4H-SiC, defect pair of vanadium substituting for Si and the F interstitial, 4H polytype, charge +1, spin 1/2, on the quasi-cubic site of Si, about C1 symmetry, nucleus: C with 4 Si at 1.96 to 1.98 Å and 1 V at 2.14 Å, 2.14 Å from the atom with the most spin / r²SCAN on HSE06 geometries (remark: in a test radical the isotropic part was over 25% off the all-electron value) / isotropic HFCC for ¹³C: -1.42 MHz / ¹³C anisotropic hyperfine parameter b (A∥ = a + 2b): 4.12 MHz